DFT results

Q: What does r2SCAN+rVV10 give for Fm-3m Al(110)/I-42d CuInSe2(110)?
A: The shortest nearest-neighbor distance across the interface is 2.39 Å and the interface dipole barrier is -0.608 eV.